Calculated properties

PBEsol run on trigonal LiInS2 (P3m1) (remark: doubtful) finished: c-axis length = 6.545 angstrom
PBEsol run on monoclinic LiCrS2 (C2/m) finished: B0 = 67 GPa
r²SCAN+D3(BJ)-ATM run on hexagonal WMoS2Se2 (P-6m2) finished: cell volume per atom = 19.4 Å³ per atom
PBE run on rhombohedral LiF2H (R-3m), (0001) biaxial strain, ε∥ = +2%, ε⊥ = 0 finished: theoretical energy gap = 7.92 eV
PBE run on In4Ga3AlN8 (Pm) finished: effective mass of electrons = 0.08 m_0
GFN1-xTB (tight binding) run on monoclinic ordered MoS1.75Se0.25 (Cm) (remark: doubtful: it relaxed to a cell whose proportions differ from the given one's by over 8%) finished: effective mass of electrons = 0.82 m_0
PBEsol run on MgAgN (Pnma), -0.8% uniaxial strain along [100] finished: lattice constant a = 7.538 angstrom, lattice parameter b = 3.583 angstrom, c-axis length = 5.728 angstrom, ρ_calc = 6.276 g/cc, mean NN distance = 2.239 angstrom, shortest bond length from Mg to its first coordination sphere = 2.199 angstrom
LDA run on hexagonal MoReP2Cl2 (P-6m2) finished: enthalpy of formation = 0.00 eV per atom